r²SCAN run on orthorhombic Zn14AgLi (Amm2, no. 38) finished: mean atomic volume = 14.2 A^3/atom
r²SCAN run on monoclinic SnSc4BaSbTe4 (P2/m, no. 10) finished: net spin moment = 0.00 Bohr magnetons per atom
HSE06 run on orthorhombic Rb3Mg3CH3Br8 (Ama2, no. 40) finished: computed bandgap = 4.94 eV
r²SCAN run on CaHf2N3 (Fddd), (103) surface finished: E_surf = 1.29 J/m^2